Computed values

## S on N's site with added H near the interface of SiO2 on the polar faces of GaN, depth 3.9 Å in the GaN, Ga-polar (0001) face against SiO2, interface 1
HSE06 hybrid DFT results
remark: one site in one model; a metastable level; this method missed its lab check
Fermi level position above the GaN VBM where the stable charge state changes between +1 and 0: 1.99 eV

## interstitial H in the near-interface region of the HfO2/GaN(0001) system, 1.1 Å into the amorphous HfO2 from interface 1, the Ga face, (0001), of GaN against HfO2, bonded to 1 O at charge +1, bonded to 1 Ga + 1 Hf at charge -1
TASK results
remark: one site in one model; its depth differs with its charge; the same calculation in HSE06 missed its lab check
Fermi level position above the GaN VBM where the stable charge state changes between +1 and -1: 2.95 eV